ordered LaSn2.5Ge0.5 (I4mm, no. 107) | DFT-r2SCAN | shear modulus G 26.1 GPa | Young's modulus 67.1 GPa | Poisson ratio (ν) 0.28 | ρ_calc 7.23 g/cm^3 | bulk modulus B 51.5 GPa | universal anisotropic index 0.45